[r2SCAN+U] Ba2BiCoO6 (I4/mmm): maximum local magnetic moment = 2.86 Bohr magnetons, saturation magnetization = 0.00 T, FM stabilisation energy against the most favourable competing order = -120 meV per magnetic atom